Simulation summary

Task: estimate the r2SCAN result for a Ga3NbZr4(101) slab (I4/mcm).
Answer: E_surf 1.91 J/m^2

Task: estimate the r2SCAN+rVV10 result for MgB4 (Pnma).
Answer: E_form -0.18 eV/atom
Measurements on MgB4 (Pnma) find a formation enthalpy of -105.1 kJ/mol (298 K).

Q: What does r2SCAN give for the (001) surface of Fe3Zn4 (I4/mmm) (slab: large)?
A: The F adsorption energy (r2SCAN) is -0.925 eV.

Task: estimate the G0W0 with the Bethe-Salpeter equation (from r2SCAN) result for calcite-type InBO3.
Answer: G0W0-BSE energy of the first direct exciton 5.70 eV and theoretical exciton binding energy included in the optical gap 0.44 eV

Task: estimate the r2SCAN result for a Cu8Ni(01-11) slab (P-3m1).
Answer: work function 4.66 eV

Task: estimate the r2SCAN result for Zn9AgMn2 (P4/mmm).
Answer: shear modulus of elasticity 45 GPa and tensile modulus 118 GPa

Q: What does r2SCAN give for a dilute O solute in Ti5Sn2N3 (R-3m)?
A: The ΔH_sol(O on N site) is -4.57 eV, the enthalpy of solution of O substituting for N at the solubility limit is 0.33 eV and the misfit volume of substitutional oxygen on the nitrogen sublattice is -0.4 Å3.

Task: estimate the r2SCAN result for dilute-limit Mg incorporation in Pd16MgSi15 (Cm).
Answer: impurity solution enthalpy -0.62 eV, dopant ΔH_sol at saturation 0.14 eV, change in supercell volume induced by a single dopant atom 2.8 Å3 and dopant–vacancy binding energy -0.11 eV

Q: What does revTPSS give for V5Se8 (C2/m)?
A: The mean atomic volume is 18.7 Å^3/atom.

Q: What does r2SCAN give for an AgPd4Mg(131) slab (Cmmm)?
A: The r2SCAN molecular adsorption energy of CH4 is -0.10 eV.

Q: What does HSE06 give for CdZnTe2 (P-4m2)?
A: The theoretical direct band gap is 1.82 eV.

Task: estimate the HSEsol result for NaSr3Be3B3O9F4 (R3m).
Answer: net spin moment 0.00 μB per atom

Q: What does r2SCAN+rVV10 give for C5H4O3N2S2 (P-1)?
A: The net spin moment is 0.00 μB per atom.

Task: estimate the r2SCAN result for a neutral vacancy on the yttrium sublattice (V_Y) in Sn3Y5 (P63/mcm).
Answer: net moment change per monovacancy (ΔM_vac) 0.00 Bohr magnetons

Task: estimate the r2SCAN+D4 result for an ordered SbTe0.5S2.5(110) slab (Cmcm) (remark: perhaps lowered by a distortion).
Answer: E_surf 0.12 J/m^2

Q: What does r2SCAN give for Co5FeMn6 (Immm)?
A: The bulk modulus K is 171 GPa.

Q: What does a fit to the RPA's screening (on r2SCAN's bands) give for Na3GeTe3 (P21/c)?
A: The inverse range of the dielectric screening is 1.06 Å⁻¹.

Q: What does r2SCAN give for Gd2LuNi9 (R-3m)?
A: The maximum local magnetic moment is 7.11 Bohr magnetons, the saturation magnetisation μ_0M_s is 0.85 T, the absolute DOS spin polarization at EF is 33 % and the min(E_non-FM) − EFM is -44 meV per magnetic atom.

Task: estimate the HSE06 result for NaLaMgTeO6 (P21/m).
Answer: theoretical direct band gap 4.74 eV

Task: estimate the r2SCAN result for Ba3CeCr2O9 (P-3m1).
Answer: bulk modulus K 153 GPa

Task: estimate the r2SCAN+U+rVV10 result for CuTiF6 (P-1).
Answer: E_form -2.97 eV/atom

Task: estimate the r2SCAN, against HSE06's band edges result for platinum incorporated on the scandium sublattice (Pt_Sc) in ScY3O6 (Ia-3).
Answer: donor transition level below the conduction band minimum 2.46 eV, energy of the defect's acceptor level (E_VBM = 0) 2.90 eV, deepest defect level measured from the nearest band edge 2.46 eV, defect-related photoluminescence (PL) peak energy 1.27 eV and defect capture barrier Eb (classical) 0.28 eV

Task: estimate the RPBE result for a Ga3ZnIr4(112) slab (P4/mmm).
Answer: CO adsorption energy (RPBE) -1.94 eV

Task: estimate the r2SCAN+U result for monoclinic NiNaO2.
Answer: net spin moment 0.00 μB per atom